Simulation summary

MgCd3S3Te (space group Cm), Bi substituting for Te (next to 3 Cd and 1 Mg), 1 in 4 by WC (remark: doubtful: it includes the strain energy of another functional's geometry) -> substitution energy 1.76 eV
In3GaAl4N8 (space group Pm), neutral In interstitial, 32-atom cell by PBEsol (remark: doubtful) -> cell spin magnetic moment 0.330 Bohr magnetons, largest atomic spin magnetic moment 0.023 Bohr magnetons